We ran r2SCAN+rVV10 on a slab model of the monoclinic Hf0.5Zr0.5O2 (010) surface (P21/c, free-standing, 6 cation layers) (clean slab, Hf planes alternating with Zr planes, in-plane lattice optimized, areas referred to the as-cut slab) (remark: not checked against measurements) and found that its ⟨d_M–O⟩ for μ_2-O at the higher-E_vac surface is 1.98 angstrom, its ⟨q_Bader⟩ of O bound to 2 cations at the higher-E_vac surface is -1.24 e, its ⟨d_M–O⟩ for μ_4-O at the higher-E_vac surface is 2.22 angstrom and its ⟨q_Bader⟩ of O bound to 4 cations at the higher-E_vac surface is -1.37 e.
When a Pca2_1 ZrO2 (101) slab in vacuum (16 cation layers) (polar axis ∥ c, adsorbate-free, P+ and P− faces refer to the as-cut slab) is calculated with r2SCAN+rVV10 (remark: not checked against measurements; the film left that phase as it relaxed, and what it became depends on the search), the mean bond distance from O to its 2 nearest-neighbor cations at the surface the polarization points away from is 2.03 angstrom, the average Bader charge of O bonded to 2 cations at the negative polar face is -1.26 e, the mean bond distance from O to its 3 nearest-neighbor cations at the surface the polarization points away from is 2.12 angstrom and the average Bader charge of O bonded to 3 cations at the negative polar face is -1.32 e.
We ran r2SCAN+rVV10 on an unsupported 8-cation-layer HfO2 (201) slab cleaved from the antipolar Pbca phase (bare slab, Miller indices for a 10.0 × 5.2 × 5.0 Å cell) (remark: not checked against measurements) and found that its mean surface M–(μ_2-O) bond distance is 2.05 angstrom, its average net atomic charge (Bader) of surface oxygen with 2 cation neighbors is -1.32 e, its mean surface M–(μ_3-O) bond distance is 2.12 angstrom and its average net atomic charge (Bader) of surface oxygen with 3 cation neighbors is -1.31 e.